DFT results

r2SCAN meta-GGA run on zircon (ZrSiO4), H-vacancy pair (H(i)–V(Si)), in the q = -3 charge state (remark: such values missed their lab check) finished: initial-state O 1s binding-energy shift from the perfect crystal (one atom 1.3 Å from the defect's centre) = -1.13 eV, initial-state O 1s binding-energy shift from the perfect crystal (one atom 1.8 Å from the defect's centre) = -2.31 eV, initial-state O 1s binding-energy shift from the perfect crystal (one atom 1.9 Å from the defect's centre) = -2.32 eV, initial-state O 1s binding-energy shift from the perfect crystal (one atom 2.0 Å from the defect's centre) = -2.26 eV, initial-state O 1s binding-energy shift from the perfect crystal (one atom 3.2 Å from the defect's centre) = -0.68 eV, initial-state O 1s binding-energy shift from the perfect crystal (mean over 3 atoms 3.3 Å from the defect's centre, the lower in value of 2 sorts there) = -0.83 eV
r2SCAN meta-GGA run on hexagonal La2O3, Zr-Y pair (Zr(La)–Y(La)), charge state +1, at the O site coordinated by 4 La at 2.37–2.45 Å (remark: such values missed their lab check) finished: initial-state O 1s binding-energy shift from the perfect crystal (mean over 2 atoms 5.4 Å from the defect's centre) = 0.01 eV, initial-state O 1s binding-energy shift from the perfect crystal (one atom 6.3 Å from the defect's centre) = -0.14 eV
r2SCAN meta-GGA run on baddeleyite-type HfO2, La-F pair (La(Hf)–F(O)), charge state -2, at the O site coordinated by 3 Hf at 2.04–2.14 Å (remark: such values missed their lab check) finished: initial-state O 1s binding-energy shift from the perfect crystal (one atom 2.4 Å from the defect's centre) = -0.53 eV, initial-state O 1s binding-energy shift from the perfect crystal (one atom 2.6 Å from the defect's centre) = -0.57 eV, initial-state O 1s binding-energy shift from the perfect crystal (one atom 2.7 Å from the defect's centre) = -0.49 eV, initial-state O 1s binding-energy shift from the perfect crystal (one atom 2.9 Å from the defect's centre, the lower in value of 2 sorts there) = -0.57 eV, initial-state O 1s binding-energy shift from the perfect crystal (one atom 2.9 Å from the defect's centre, the higher in value of 2 sorts there) = -0.09 eV, initial-state O 1s binding-energy shift from the perfect crystal (one atom 3.0 Å from the defect's centre) = -0.53 eV
r2SCAN meta-GGA run on bixbyite In2O3, Zr-Mg pair (Zr(In)–Mg(In)), defect charge 0, sites: In (6 × O at 2.18 Å) and In (6 × O at 2.13–2.23 Å) (remark: such values missed their lab check) finished: initial-state O 1s binding-energy shift from the perfect crystal (one atom 3.1 Å from the defect's centre) = 0.13 eV, initial-state O 1s binding-energy shift from the perfect crystal (mean over 2 atoms 3.5 Å from the defect's centre) = -0.51 eV, initial-state O 1s binding-energy shift from the perfect crystal (one atom 3.7 Å from the defect's centre) = 0.06 eV